| formula | functional | remark | energy of the substitutional Te above the most stable state of Te there [eV] | energy of the pair of substitutional Te and a vacancy on Ag sites above the most stable state of Te there [eV] | energy of the Te interstitial or interstitialcy above the most stable state of Te there [eV] |
|---|---|---|---|---|---|
| intergranular diffusion of Te along the Σ9 (221)[1-10] symmetric tilt boundary in fcc Ag | PBEsol | the same calculation in r2SCAN missed its lab check | 0.00 | 0.14 | 0.83 |